Relaxed structures from a DFT study of interstitial H in amorphous In-Sn oxide (In:Sn = 1:1)

They can include metastable forms and reference structures, such as a clean host or a free molecule. Learned potentials proposed many of the starting structures, and made any amorphous part.

A periodic cell (HIn28O98Sn28, charge +1), relaxed in HSE06:
155
Lattice="12.6135 0 0 0 12.6135 0 0 0 12.6135" pbc="T T T"
Sn 6.822 7.894 0.096
In 5.345 11.709 0.108
O 3.593 10.227 0.169
O 6.884 2.888 0.516
O 9.829 9.537 0.459
O 4.797 1.059 0.572
O 4.012 3.668 0.567
In 10.022 7.288 0.714
In 12.529 0.867 0.823
In 7.343 4.881 1.012
In 11.728 10.428 0.977
O 1.687 1.968 1.163
In 1.039 3.972 1.238
O 0.924 11.626 1.151
O 8.555 0.182 1.275
O 10.745 5.355 1.295
O 5.517 8.726 1.336
O 9.776 2.796 1.414
O 8.005 7.032 1.532
Sn 8.425 10.777 1.527
Sn 3.516 8.479 1.576
Sn 5.383 2.44 1.831
O 1.537 8.08 1.808
O 3.859 6.46 1.876
O 6.395 11.505 2.09
O 11.448 8.735 2.379
O 10.206 11.173 2.543
O 5.701 4.239 2.712
O 12.235 3.629 2.807
In 9.751 0.72 2.914
O 11.847 0.755 2.864
Sn 10.271 4.125 2.891
O 8.304 4.803 2.942
H 2.007 1.665 3.005
O 6.996 1.902 3.103
O 2.088 4.389 3.068
O 8.12 9.531 3.05
O 3.798 9.662 3.149
O 4.602 1.05 3.204
In 5.967 9.634 3.241
In 3.958 5.144 3.474
Sn 0.412 8.274 3.495
In 7.776 6.775 3.727
Sn 6.447 0.126 3.922
O 0.915 10.293 3.877
O 1.898 1.71 3.987
O 9.64 2.479 3.993
O 5.997 7.705 4.017
In 10.091 9.55 3.96
O 12.518 6.47 4.242
O 9.606 7.504 4.174
Sn 0.863 3.445 4.34
In 7.152 3.592 4.33
In 12.586 12.1 4.261
O 8.395 12.446 4.406
O 2.034 8.065 4.65
Sn 2.731 9.971 4.844
O 5.971 11.013 4.787
O 10.332 4.782 4.854
Sn 3.797 1.399 4.973
O 4.273 3.425 4.954
O 3.129 11.972 5.074
O 6.831 5.493 5.338
O 10.914 11.11 5.309
O 3.754 6.004 5.38
Sn 10.784 6.638 5.547
O 11.643 8.581 5.502
O 5.716 1.051 5.683
O 12.127 2.846 5.696
In 1.467 6.493 5.832
Sn 10.064 2.897 5.881
In 5.29 7.479 5.931
O 1.543 4.388 5.991
O 0.438 0.107 6.135
O 4.115 9.199 6.1
O 8.15 3.36 6.191
In 9.018 11.837 6.33
O 10.023 1.025 6.705
O 3.006 1.67 6.747
Sn 4.276 4.494 6.665
O 1.485 10.151 6.697
O 9.038 6.651 6.806
In 5.667 10.532 6.792
O 12.148 6.027 6.888
O 6.752 8.72 6.952
Sn 11.699 10.027 6.977
In 2.254 12.16 6.963
O 9.595 9.778 7.063
Sn 7.501 5.096 7.255
O 5.901 3.61 7.409
Sn 12.576 4.136 7.37
O 5.365 6.066 7.517
O 7.185 11.854 7.5
In 11.899 0.872 7.655
In 6.242 1.58 7.674
O 10.691 3.477 7.721
O 2.258 6.904 7.716
O 4.085 11.314 7.874
Sn 8.471 8.332 7.983
O 0.658 2.423 8.245
O 3.112 4.177 8.252
In 2.159 8.965 8.317
O 12.591 8.869 8.384
O 11.509 11.548 8.355
Sn 2.719 2.207 8.691
O 2.094 0.275 8.89
O 8.301 4.362 8.93
O 7.458 6.764 8.933
O 7.803 1.344 8.984
O 4.584 1.326 9.13
O 0.542 4.785 9.236
O 3.953 8.323 9.203
In 9.428 2.635 9.323
O 10.101 7.492 9.271
Sn 2.198 5.82 9.382
In 5.437 6.856 9.459
O 7.975 9.71 9.45
In 7.475 11.933 9.63
O 11.196 1.331 9.677
Sn 3.781 12.091 9.676
Sn 11.834 8.131 10.075
In 9.075 5.883 10.168
O 2.532 10.305 10.17
In 12.607 2.965 10.335
O 1.164 7.368 10.268
O 10.753 4.218 10.458
O 3.872 5.684 10.49
Sn 11.233 11.994 10.508
O 2.146 2.717 10.578
O 10.951 9.863 10.56
O 5.212 10.957 10.582
O 9.223 11.732 10.731
O 5.807 8.2 11.036
Sn 4.101 9.221 10.987
O 0.498 12.355 10.993
Sn 9.013 9.684 11.152
O 9.288 2.274 11.417
O 6.792 0.141 11.514
O 8.586 7.703 11.608
O 3.17 12.546 11.558
O 11.574 7.209 11.881
Sn 1.712 11.116 11.978
O 8.758 5.065 12.086
O 0.521 9.489 12.146
In 3.121 1.922 12.252
O 3.275 7.721 12.252
O 12.212 2.958 12.437
Sn 10.319 3.814 12.389
Sn 7.965 1.374 12.452
In 1.024 7.429 12.45
O 7.397 10.036 12.522
O 1.792 5.427 12.597
Sn 3.881 5.632 12.6
O 5.913 5.99 12.57
O 11.059 12.247 12.588

A periodic cell (HIn28O98Sn28, charge +1), relaxed in r2SCAN:
155
Lattice="12.6135 0 0 0 12.6135 0 0 0 12.6135" pbc="T T T"
Sn 8.172 1.462 0.146
Sn 6.839 7.904 0.107
In 5.419 11.765 0.134
O 3.644 10.283 0.16
O 9.838 9.568 0.442
O 6.83 2.898 0.511
O 3.973 3.687 0.545
O 4.718 1.061 0.564
In 12.489 0.882 0.708
In 10.058 7.316 0.764
O 1.634 1.978 1.004
In 7.306 4.875 1.026
In 11.754 10.424 1.032
In 1.024 3.957 1.204
O 0.972 11.658 1.246
O 9.595 2.812 1.319
O 10.69 5.326 1.301
O 5.512 8.746 1.341
O 8.685 0.17 1.544
O 8.001 7.014 1.549
Sn 3.509 8.503 1.544
Sn 8.45 10.777 1.534
Sn 5.32 2.451 1.804
O 1.513 8.083 1.788
O 3.831 6.495 1.85
O 6.395 11.517 2.117
O 11.383 8.55 2.283
O 10.291 11.026 2.593
O 5.635 4.281 2.676
O 11.966 0.726 2.799
O 12.177 3.585 2.76
Sn 10.193 4.037 2.876
O 2.022 4.487 3.044
O 8.236 4.749 2.987
O 6.945 1.923 3.1
O 8.093 9.523 3.06
O 3.725 9.675 3.141
O 4.559 1.034 3.188
In 5.942 9.648 3.248
In 9.965 0.426 3.26
Sn 0.316 8.051 3.414
In 3.908 5.206 3.461
In 7.73 6.744 3.714
Sn 6.428 0.132 3.921
O 0.71 10.312 3.858
In 0.884 12.596 3.919
O 9.699 2.356 3.977
O 5.932 7.685 3.967
In 10.031 9.514 4.048
O 1.912 1.828 4.126
O 9.566 7.465 4.19
Sn 0.816 3.481 4.312
O 12.482 6.297 4.256
In 6.946 3.595 4.371
O 8.343 12.357 4.512
O 1.928 8.042 4.6
H 0.059 10.364 4.58
O 10.253 4.734 4.849
O 5.816 11.036 4.795
O 2.833 11.945 4.84
Sn 3.767 1.539 4.92
O 4.377 3.508 4.935
Sn 2.722 9.877 4.879
O 6.747 5.53 5.374
O 3.69 6.043 5.386
O 11.661 8.549 5.412
O 10.766 11.069 5.381
Sn 10.719 6.576 5.567
O 5.672 1.08 5.658
O 12.077 2.842 5.695
Sn 9.993 2.876 5.877
In 1.445 6.487 5.873
In 5.325 7.436 5.923
O 1.529 4.382 6.006
O 0.37 12.598 5.999
O 4.11 9.14 6.113
O 8.061 3.323 6.166
In 8.97 11.784 6.456
Sn 4.227 4.537 6.689
O 1.508 10.094 6.652
O 9.948 1.024 6.77
O 3.061 1.618 6.756
O 8.998 6.589 6.823
In 5.663 10.496 6.821
O 12.116 6.054 6.914
O 6.771 8.697 6.912
In 2.192 12.162 6.902
Sn 11.65 10.024 6.967
O 9.593 9.691 7.153
Sn 7.457 5.052 7.281
O 5.834 3.6 7.426
Sn 12.515 4.13 7.354
In 11.903 0.852 7.546
O 5.311 6.073 7.552
O 7.12 11.839 7.568
In 6.191 1.554 7.665
O 10.612 3.512 7.712
O 2.281 6.882 7.74
O 4.021 11.339 7.787
Sn 8.441 8.286 8.029
O 0.628 2.415 8.196
O 3.061 4.172 8.261
O 12.575 8.824 8.317
In 2.152 8.941 8.344
O 11.572 11.547 8.357
Sn 2.674 2.197 8.669
O 2.015 0.257 8.856
O 7.707 1.329 9.027
O 8.226 4.294 8.952
O 7.423 6.719 8.951
O 4.541 1.336 9.152
O 0.463 4.796 9.235
O 10.072 7.44 9.248
O 4.017 8.411 9.167
In 9.377 2.568 9.32
Sn 2.158 5.77 9.402
In 5.412 6.859 9.492
O 7.907 9.659 9.476
O 11.195 1.317 9.626
Sn 3.738 12.096 9.623
In 7.368 11.972 9.777
Sn 11.808 8.076 10.017
In 9.046 5.835 10.162
O 1.179 7.41 10.226
O 2.536 10.331 10.172
In 12.55 2.947 10.306
O 10.699 4.253 10.404
O 2.101 2.771 10.531
O 3.856 5.691 10.483
O 10.988 9.831 10.528
O 5.285 11.072 10.524
Sn 11.246 11.986 10.482
O 9.242 11.691 10.631
O 5.828 8.238 11.039
Sn 4.143 9.28 10.976
Sn 9.029 9.676 11.129
O 0.49 12.453 11.101
O 9.331 2.226 11.413
O 3.166 12.568 11.505
O 8.613 7.692 11.626
O 7.004 0.162 11.783
O 11.579 7.191 11.858
Sn 1.745 11.168 12.031
O 8.677 5.047 12.064
In 3.108 1.951 12.177
O 3.263 7.769 12.217
O 0.55 9.544 12.19
Sn 10.281 3.86 12.343
O 12.146 2.993 12.405
In 1.017 7.456 12.412
O 1.77 5.443 12.543
O 5.895 6.014 12.548
O 7.389 10.039 12.53
Sn 3.865 5.647 12.585
O 11.007 12.19 12.584

A periodic cell (HIn28O98Sn28, charge +1), relaxed in HSE06:
155
Lattice="12.6135 0 0 0 12.6135 0 0 0 12.6135" pbc="T T T"
Sn 8.15 1.464 0.117
Sn 6.841 7.908 0.107
In 5.41 11.781 0.132
O 3.652 10.274 0.151
O 6.834 2.898 0.528
O 3.985 3.687 0.52
O 9.842 9.577 0.458
O 4.71 1.071 0.569
In 12.514 0.87 0.742
In 10.053 7.322 0.743
O 1.628 1.995 0.973
In 7.317 4.877 0.999
In 11.749 10.433 1.013
In 1.016 3.961 1.195
O 0.964 11.637 1.202
O 9.597 2.828 1.306
O 10.673 5.335 1.284
O 5.525 8.735 1.35
O 8.685 0.175 1.5
O 8.01 7.02 1.537
Sn 3.53 8.494 1.54
Sn 8.447 10.786 1.542
Sn 5.316 2.454 1.807
O 1.536 8.083 1.772
O 3.833 6.487 1.857
O 6.392 11.532 2.111
O 11.407 8.592 2.308
O 10.281 11.051 2.589
O 5.611 4.261 2.694
O 11.978 0.699 2.822
O 12.182 3.609 2.755
Sn 10.2 4.055 2.856
O 2.023 4.46 3.036
O 8.238 4.763 2.957
O 6.929 1.93 3.102
O 8.103 9.551 3.063
O 3.737 9.651 3.14
In 9.948 0.457 3.213
O 4.56 1.053 3.2
In 5.952 9.658 3.249
Sn 0.356 8.071 3.387
In 3.892 5.191 3.468
In 7.751 6.754 3.692
Sn 6.415 0.148 3.921
O 0.718 10.287 3.91
O 9.722 2.377 3.953
O 5.99 7.713 3.985
In 10.053 9.526 4.032
In 0.841 12.578 4.015
O 1.89 1.802 4.148
O 9.56 7.49 4.211
Sn 0.821 3.463 4.3
In 6.983 3.612 4.336
O 12.469 6.367 4.259
O 8.335 12.414 4.485
O 1.933 8.041 4.607
H 0.14 10.259 4.687
O 10.269 4.754 4.822
O 5.853 11.046 4.788
O 2.821 11.929 4.847
Sn 3.754 1.534 4.927
Sn 2.761 9.861 4.891
O 4.314 3.5 4.955
O 6.758 5.524 5.356
O 3.714 6.037 5.388
O 10.692 11.051 5.428
O 11.615 8.567 5.497
Sn 10.712 6.593 5.571
O 5.654 1.073 5.666
O 12.08 2.84 5.673
Sn 10.012 2.887 5.852
In 1.423 6.494 5.87
In 5.357 7.425 5.916
O 1.493 4.399 5.979
O 8.092 3.351 6.12
O 4.191 9.143 6.056
O 0.373 12.546 6.065
In 8.937 11.835 6.423
O 9.96 1.042 6.74
Sn 4.254 4.54 6.685
O 1.631 10.06 6.673
O 3.052 1.581 6.757
O 8.984 6.585 6.841
In 5.685 10.494 6.811
O 12.101 6.033 6.897
In 2.224 12.119 6.92
O 6.748 8.681 6.972
Sn 11.511 10.001 7.028
Sn 7.477 5.045 7.248
O 9.515 9.691 7.208
Sn 12.516 4.117 7.336
O 5.862 3.597 7.392
O 5.341 6.064 7.548
In 11.886 0.836 7.561
O 7.138 11.829 7.563
In 6.16 1.553 7.672
O 10.623 3.501 7.691
O 2.256 6.88 7.736
O 4.084 11.364 7.803
Sn 8.407 8.277 8.073
O 0.618 2.4 8.181
O 3.069 4.159 8.232
In 2.121 8.923 8.38
O 12.55 8.874 8.35
O 11.493 11.55 8.37
Sn 2.66 2.185 8.652
O 2.04 0.244 8.851
O 8.245 4.299 8.914
O 7.71 1.323 8.994
O 7.419 6.719 8.995
O 4.531 1.346 9.149
O 0.488 4.767 9.21
O 3.988 8.386 9.194
In 9.373 2.571 9.306
O 10.073 7.438 9.268
Sn 2.159 5.762 9.381
In 5.402 6.861 9.486
O 7.902 9.668 9.516
O 11.186 1.322 9.633
Sn 3.752 12.1 9.63
In 7.39 11.971 9.764
Sn 11.795 8.092 10.041
In 9.052 5.819 10.143
O 1.153 7.387 10.21
O 2.553 10.325 10.172
In 12.547 2.944 10.298
O 10.699 4.247 10.399
O 2.093 2.743 10.512
O 3.838 5.691 10.479
O 10.965 9.834 10.55
O 5.277 11.072 10.54
Sn 11.232 11.989 10.49
O 9.238 11.698 10.664
O 5.816 8.225 11.05
Sn 4.152 9.283 10.979
O 0.484 12.392 11.047
Sn 9.02 9.687 11.157
O 9.298 2.249 11.4
O 3.156 12.566 11.503
O 8.613 7.71 11.644
O 6.981 0.175 11.759
O 11.591 7.21 11.872
O 8.684 5.049 12.043
Sn 1.738 11.153 12.001
In 3.11 1.952 12.164
O 3.274 7.764 12.222
O 0.554 9.53 12.177
Sn 10.279 3.856 12.33
O 12.14 3.003 12.393
In 1.036 7.459 12.396
O 7.401 10.04 12.549
O 1.777 5.452 12.568
Sn 3.865 5.646 12.589
O 5.893 6.018 12.569
O 11.039 12.218 12.585

A periodic cell (HIn28O98Sn28, charge +1), relaxed in r2SCAN:
155
Lattice="12.6135 0 0 0 12.6135 0 0 0 12.6135" pbc="T T T"
O 11.007 12.233 0.003
Sn 8.116 1.472 0.11
Sn 6.827 7.903 0.104
In 5.396 11.765 0.13
O 3.633 10.284 0.166
O 9.817 9.577 0.445
O 6.815 2.919 0.52
O 4.727 1.074 0.572
O 3.969 3.702 0.564
In 12.494 0.902 0.771
In 10.071 7.356 0.785
O 1.628 2.009 1.017
In 7.298 4.893 1.039
In 11.741 10.441 1.027
In 1.021 3.992 1.215
O 0.951 11.674 1.243
O 9.607 2.817 1.331
O 10.692 5.351 1.288
O 5.509 8.732 1.342
O 8.623 0.179 1.496
Sn 8.422 10.776 1.532
O 8.004 7.025 1.55
Sn 3.499 8.507 1.565
Sn 5.311 2.461 1.825
O 1.511 8.101 1.788
O 3.817 6.488 1.858
O 6.376 11.511 2.116
O 11.392 8.621 2.296
O 10.252 11.078 2.568
O 5.65 4.284 2.696
O 12.18 3.603 2.769
O 11.943 0.731 2.862
Sn 10.207 4.075 2.86
O 8.252 4.765 2.988
O 6.939 1.918 3.102
O 2.043 4.41 3.059
O 8.099 9.534 3.07
O 3.78 9.679 3.149
In 9.9 0.488 3.171
O 4.552 1.022 3.186
In 5.95 9.63 3.257
In 3.907 5.19 3.462
Sn 0.359 8.252 3.475
In 7.743 6.753 3.73
Sn 6.397 0.127 3.92
O 0.882 10.265 3.86
O 9.683 2.395 3.965
O 5.939 7.668 3.985
In 10.079 9.547 4.013
In 0.772 12.393 3.983
O 1.833 1.675 4.154
O 12.464 6.442 4.246
O 9.572 7.497 4.177
Sn 0.837 3.376 4.3
In 6.992 3.58 4.366
O 8.319 12.412 4.51
O 2.022 7.988 4.586
O 10.29 4.771 4.84
Sn 2.685 9.883 4.845
O 5.893 11.008 4.821
Sn 3.714 1.465 4.921
O 4.316 3.454 4.927
O 2.877 11.959 4.925
O 6.767 5.49 5.365
O 3.712 6.01 5.39
O 11.646 8.635 5.418
O 10.668 11.161 5.37
Sn 10.752 6.64 5.544
O 5.639 1.05 5.662
O 12.088 2.812 5.7
H 10.606 0.344 5.822
Sn 10.033 2.948 5.836
In 1.444 6.465 5.825
In 5.291 7.441 5.927
O 1.511 4.362 5.977
O 4.074 9.145 6.109
O 0.287 12.482 6.11
O 8.104 3.294 6.189
In 8.791 11.569 6.399
O 10.127 0.878 6.501
Sn 4.244 4.5 6.668
O 1.485 10.094 6.688
O 3.025 1.619 6.769
O 9.004 6.598 6.804
In 5.591 10.47 6.832
O 12.102 6.039 6.907
O 6.758 8.702 6.915
Sn 11.766 10.154 6.878
In 2.197 12.146 6.938
O 9.606 9.684 7.117
Sn 12.534 4.133 7.347
Sn 7.459 5.07 7.277
O 5.859 3.58 7.411
O 5.336 6.052 7.541
In 6.208 1.534 7.644
O 7.05 11.821 7.579
In 11.994 0.868 7.715
O 10.649 3.37 7.716
O 2.26 6.876 7.712
O 3.995 11.327 7.829
Sn 8.456 8.293 8.011
O 0.664 2.453 8.23
O 3.074 4.179 8.25
O 12.54 8.873 8.307
In 2.109 8.923 8.36
O 11.537 11.565 8.4
Sn 2.712 2.209 8.686
O 2.011 0.282 8.881
O 7.822 1.294 8.911
O 7.424 6.744 8.947
O 8.241 4.334 8.95
O 4.57 1.322 9.15
O 0.463 4.816 9.232
O 3.99 8.4 9.169
O 10.062 7.463 9.253
In 9.377 2.628 9.37
Sn 2.162 5.79 9.388
In 5.408 6.866 9.477
O 7.923 9.69 9.456
O 11.195 1.346 9.676
Sn 3.732 12.096 9.652
In 7.374 11.972 9.767
Sn 11.801 8.117 10.006
In 9.03 5.881 10.187
O 1.177 7.434 10.214
O 2.528 10.337 10.188
In 12.575 2.995 10.34
O 10.692 4.262 10.407
O 2.126 2.79 10.544
O 3.854 5.695 10.479
O 5.273 11.058 10.535
Sn 11.228 11.992 10.527
O 10.967 9.853 10.56
O 9.22 11.714 10.691
O 5.824 8.241 11.029
Sn 4.128 9.272 10.981
Sn 9.01 9.682 11.132
O 0.483 12.445 11.096
O 9.317 2.239 11.427
O 3.163 12.581 11.527
O 8.6 7.698 11.627
O 6.939 0.207 11.721
O 11.568 7.215 11.849
Sn 1.735 11.173 12.039
O 8.658 5.036 12.061
In 3.107 1.963 12.201
O 3.261 7.769 12.224
O 0.533 9.556 12.183
O 12.143 3.022 12.421
Sn 10.274 3.873 12.353
In 1.005 7.475 12.421
O 1.76 5.457 12.536
O 5.889 6.016 12.549
O 7.369 10.053 12.52
Sn 3.856 5.66 12.585

A periodic cell (HIn28O98Sn28, charge +1), relaxed in HSE06:
155
Lattice="12.6135 0 0 0 12.6135 0 0 0 12.6135" pbc="T T T"
Sn 8.109 1.466 0.091
Sn 6.824 7.907 0.107
In 5.388 11.777 0.133
O 3.642 10.28 0.161
O 6.828 2.907 0.545
O 3.986 3.699 0.538
O 9.823 9.583 0.456
O 4.718 1.078 0.581
In 12.506 0.894 0.805
In 10.06 7.357 0.767
O 1.615 2.022 0.986
In 7.307 4.889 1.01
In 11.741 10.449 1.015
In 1.012 3.992 1.207
O 0.948 11.668 1.201
O 9.617 2.829 1.314
O 10.671 5.354 1.271
O 5.516 8.723 1.354
O 8.635 0.179 1.468
O 8.006 7.029 1.54
Sn 8.421 10.782 1.538
Sn 3.512 8.494 1.571
Sn 5.315 2.452 1.832
O 1.529 8.093 1.796
O 3.828 6.478 1.867
O 6.379 11.524 2.116
O 11.411 8.653 2.318
O 10.245 11.09 2.566
O 5.629 4.254 2.715
O 12.187 3.62 2.766
Sn 10.214 4.08 2.837
O 11.946 0.702 2.877
O 2.043 4.396 3.046
O 8.253 4.772 2.953
O 6.934 1.914 3.115
O 8.105 9.557 3.071
In 9.891 0.495 3.154
O 4.561 1.036 3.208
O 3.783 9.649 3.161
In 5.954 9.643 3.257
In 3.895 5.171 3.468
Sn 0.38 8.268 3.469
In 7.753 6.757 3.71
Sn 6.395 0.136 3.935
O 9.701 2.404 3.942
O 0.895 10.269 3.871
O 5.99 7.704 4.015
In 10.094 9.549 3.998
In 0.757 12.395 4.044
O 1.831 1.674 4.161
O 12.457 6.485 4.249
O 9.56 7.513 4.192
Sn 0.847 3.375 4.29
In 7.037 3.593 4.334
O 8.321 12.43 4.508
O 2.007 7.998 4.615
O 10.285 4.782 4.809
O 5.915 11.016 4.821
Sn 3.708 1.464 4.934
Sn 2.687 9.882 4.857
O 2.87 11.952 4.939
O 4.258 3.45 4.953
O 6.786 5.481 5.343
O 3.733 6.01 5.386
O 10.658 11.134 5.397
Sn 10.744 6.644 5.535
O 11.613 8.629 5.463
O 5.627 1.041 5.679
O 12.089 2.837 5.673
H 10.622 0.334 5.815
Sn 10.05 2.954 5.81
In 1.422 6.47 5.831
In 5.295 7.454 5.926
O 1.488 4.38 5.959
O 4.1 9.162 6.087
O 0.305 12.51 6.134
O 8.132 3.315 6.152
In 8.79 11.578 6.385
O 10.145 0.883 6.476
Sn 4.265 4.511 6.666
O 1.504 10.087 6.711
O 3.024 1.594 6.775
O 8.992 6.604 6.815
In 5.599 10.483 6.828
O 12.08 6.011 6.887
Sn 11.69 10.109 6.924
O 6.736 8.704 6.96
In 2.203 12.126 6.953
Sn 7.478 5.069 7.243
O 9.574 9.688 7.153
Sn 12.534 4.118 7.332
O 5.883 3.59 7.383
O 5.355 6.059 7.529
O 7.077 11.805 7.581
In 11.983 0.853 7.724
In 6.185 1.547 7.655
O 10.657 3.345 7.693
O 2.234 6.883 7.715
O 4.022 11.337 7.842
Sn 8.432 8.293 8.036
O 0.655 2.44 8.217
O 3.086 4.174 8.232
O 12.527 8.883 8.345
In 2.091 8.922 8.378
O 11.496 11.557 8.392
Sn 2.703 2.205 8.673
O 2.032 0.28 8.878
O 7.808 1.3 8.901
O 8.264 4.344 8.909
O 7.416 6.75 8.972
O 4.561 1.329 9.145
O 0.486 4.791 9.207
O 3.961 8.382 9.196
O 10.06 7.459 9.272
In 9.373 2.63 9.355
Sn 2.16 5.791 9.375
In 5.398 6.875 9.468
O 7.929 9.69 9.484
O 11.189 1.338 9.676
Sn 3.737 12.101 9.658
In 7.395 11.976 9.76
Sn 11.788 8.115 10.033
In 9.022 5.872 10.168
O 1.15 7.404 10.219
O 2.541 10.331 10.191
In 12.573 2.99 10.329
O 10.69 4.25 10.397
O 2.118 2.766 10.529
O 3.837 5.704 10.478
O 5.261 11.061 10.55
Sn 11.222 11.982 10.525
O 10.955 9.846 10.577
O 9.224 11.71 10.702
O 5.808 8.229 11.041
Sn 4.13 9.274 10.991
O 0.48 12.371 11.029
Sn 9.006 9.684 11.152
O 9.285 2.257 11.413
O 3.15 12.582 11.524
O 8.596 7.709 11.642
O 6.934 0.203 11.714
O 11.577 7.229 11.87
O 8.662 5.035 12.039
Sn 1.729 11.161 12.016
In 3.108 1.965 12.194
O 3.268 7.768 12.238
O 0.542 9.543 12.192
Sn 10.272 3.869 12.335
O 12.138 3.035 12.404
In 1.019 7.476 12.425
O 7.383 10.047 12.538
O 1.768 5.465 12.567
Sn 3.856 5.657 12.592
O 5.887 6.019 12.569
O 11.04 12.252 12.608

A periodic cell (HIn28O98Sn28, charge -1), relaxed in r2SCAN:
155
Lattice="12.6135 0 0 0 12.6135 0 0 0 12.6135" pbc="T T T"
Sn 6.65 7.886 0.042
Sn 3.705 5.577 0.073
O 5.727 6.026 0.058
O 1.579 5.45 0.204
O 3.19 10.084 0.266
O 5.237 0.947 0.442
O 9.717 9.451 0.395
O 6.729 3.007 0.508
In 4.809 11.47 0.48
In 9.799 7.107 0.562
O 3.918 3.574 0.76
In 11.574 10.456 0.834
In 12.488 0.893 0.853
O 0.799 11.593 0.91
O 8.25 0.198 0.993
O 1.612 2.002 1.026
In 7.165 4.945 1.095
O 5.339 8.825 1.246
In 0.809 3.925 1.279
O 10.71 5.27 1.297
Sn 8.271 10.806 1.406
O 9.671 2.719 1.518
O 7.869 7.081 1.51
Sn 3.359 8.458 1.657
O 1.391 8.175 1.841
Sn 5.293 2.414 1.87
O 3.718 6.442 1.968
O 6.232 11.409 2.095
O 10.023 11.315 2.291
O 11.541 9.083 2.478
In 9.595 0.846 2.671
O 5.699 4.244 2.776
O 11.757 0.728 2.851
O 12.15 3.483 2.903
Sn 10.237 4.131 2.918
O 8.285 4.864 2.943
O 6.91 1.88 3.048
O 8.05 9.549 2.983
O 4.448 0.916 3.119
O 1.99 4.248 3.085
O 3.78 9.739 3.166
In 5.926 9.55 3.271
In 3.867 5.022 3.447
Sn 0.423 8.486 3.625
Sn 6.377 0.073 3.832
In 7.875 6.816 3.779
In 10.016 9.694 3.802
O 5.977 7.574 3.863
O 9.444 2.546 4.029
O 9.736 7.591 4.017
O 12.552 6.561 4.145
O 1.117 10.464 4.051
O 8.356 12.443 4.138
In 7.206 3.57 4.317
In 0.139 12.291 4.311
Sn 0.896 3.187 4.355
O 1.667 1.345 4.472
O 2.141 8.061 4.621
O 4.072 3.259 4.756
O 10.315 4.844 4.838
O 5.923 10.987 4.778
Sn 3.683 1.269 4.993
Sn 2.878 9.933 4.994
O 10.945 11.172 5.064
O 6.883 5.539 5.372
O 3.724 5.823 5.395
O 5.704 1.086 5.495
Sn 10.902 6.725 5.461
O 11.908 8.669 5.513
O 3.303 11.935 5.544
O 12.09 2.854 5.731
In 1.509 6.412 5.721
In 5.332 7.236 5.797
Sn 10.007 3.029 5.897
O 1.653 4.238 6.001
O 4.376 9.107 6.029
In 9.177 11.927 6.016
O 8.041 3.342 6.271
O 10.14 1.089 6.42
O 0.279 12.149 6.496
Sn 3.877 4.105 6.595
O 9.288 6.733 6.657
O 12.235 5.944 6.758
O 9.683 9.709 6.768
In 5.85 10.45 6.822
O 6.874 8.526 6.861
O 1.918 10.004 6.87
Sn 11.671 10.207 6.907
O 3.403 1.97 6.976
O 7.517 11.672 7.098
O 5.687 3.547 7.313
In 2.194 11.993 7.308
In 6.296 1.54 7.414
Sn 0.015 4.1 7.391
Sn 7.152 5.05 7.378
O 5.339 6.113 7.588
In 11.753 0.923 7.698
O 2.107 6.802 7.662
O 10.687 3.477 7.772
Sn 8.721 8.281 7.814
O 0.697 2.273 8.164
O 10.947 11.661 8.274
O 5.437 12.335 8.342
O 3.005 4.198 8.375
O 12.472 9.11 8.425
O 7.994 1.314 8.524
In 1.955 8.734 8.501
H 5.193 9.682 8.517
O 7.582 6.811 8.768
In 5.728 7.832 8.838
Sn 2.662 2.256 8.941
O 2.721 0.193 9.028
O 8.082 4.351 9.002
O 0.501 4.762 9.243
In 7.601 11.94 9.181
In 9.287 2.686 9.342
O 10.149 7.487 9.273
O 7.944 9.65 9.257
Sn 2.271 5.851 9.439
O 3.626 7.766 9.458
O 11.054 1.418 9.709
In 8.987 5.913 10.149
O 2.449 10.097 10.131
Sn 4.5 12.556 10.128
O 4.262 1.963 10.207
Sn 11.786 8.277 10.172
O 1.029 7.359 10.25
In 12.374 3.085 10.379
O 0.377 12.05 10.402
Sn 11.009 12.024 10.415
O 10.516 4.215 10.498
O 10.722 9.928 10.504
O 1.709 2.569 10.686
O 8.983 11.762 10.729
O 6.484 0.319 10.763
O 3.484 5.121 10.795
O 5.706 8.192 10.939
O 5.008 10.811 11.029
Sn 3.903 9.058 11.058
Sn 8.81 9.676 11.08
O 8.852 2.274 11.411
O 8.401 7.672 11.491
Sn 1.548 11.1 11.703
O 3.114 12.52 11.789
O 11.434 7.16 11.884
O 0.297 9.413 11.932
In 3.101 2.023 12.139
Sn 7.32 1.309 12.239
O 8.676 5.171 12.189
O 3.127 7.611 12.324
Sn 10.026 3.669 12.414
O 11.05 12.347 12.437
O 11.945 2.921 12.481
In 0.859 7.4 12.519
O 7.271 9.989 12.457
